At the r2SCAN+rVV10 level, a surface O atom (bonded to 3 Ir, and to Hf of the adsorbate; 0.1 Å above the adsorbate-free surface's top heavy atom) beside intact adsorbed Hf(NMe2)4 on O-covered Ir(111) (0.25 ML, fcc sites, 2×2) (adsorbed at a surface density of 0.98 × 10¹⁴ per cm²) shows a shortest bond length O-Ir of 2.09 Å, a longest bond length O-Ir of 2.12 Å and a bond length O-Hf (to the adsorbate) of 2.20 Å.